* KAuO (space group I4/mmm): DFT-r2SCAN lowest zone-center optical phonon frequency (negative if imaginary) 38.72 cm^-1
* Ta$_2$WO$_8$ (space group Cm), +1.5% biaxial strain parallel to (001): DFT-HSE06 lowest zone-center optical phonon frequency (negative if imaginary) -300.8 cm^-1
* BaSe$_3$ (space group C2/m): DFT-PBEsol lowest zone-center optical phonon frequency (negative if imaginary) -161.9 cm^-1
* Ti$_3$InB (space group Pm$\bar{3}$m): DFT-HSE06 lowest zone-center optical phonon frequency (negative if imaginary) 157.7 cm^-1
* Ga3AlN3P (space group P3m1): DFT-HSE06 lowest zone-center optical phonon frequency (negative if imaginary) 86.91 cm^-1
* K2PbHfTe4 (space group P2/m, No. 10): DFT-r2SCAN lowest zone-center optical phonon frequency (negative if imaginary) 37.45 cm^-1
* HfCuZn$_6$ (space group P4/mmm): HISS lowest zone-center optical phonon frequency (negative if imaginary) 57.18 cm^-1
* InCu (space group P6$_3$/mmc): DFT (LDA) lowest zone-center optical phonon frequency (negative if imaginary) 109.0 cm^-1
* HgNO$_2$ (space group P2$_1$/c): PET-MAD-S 1.6+D3(BJ) (machine-learned potential) lowest zone-center optical phonon frequency (negative if imaginary) 31.85 cm^-1
* AgCd$_2$AlTe$_4$ (space group I$\bar{4}$2m), +3% biaxial strain parallel to (001): DFT-r2SCAN lowest zone-center optical phonon frequency (negative if imaginary) 33.45 cm^-1
* PtSe$_2$ (space group R$\bar{3}$m), under an applied pressure of 2 GPa: HSE06+D3(BJ) lowest zone-center optical phonon frequency (negative if imaginary) 194.0 cm^-1
* MgLa$_2$HfO$_6$ (space group R$\bar{3}$): LDA+U lowest zone-center optical phonon frequency (negative if imaginary) -64.77 cm^-1, average ε$_∞$ 4.807, polarization-averaged long-wavelength refractive index 2.192, linear birefringence (e-ray index minus o-ray index) -0.106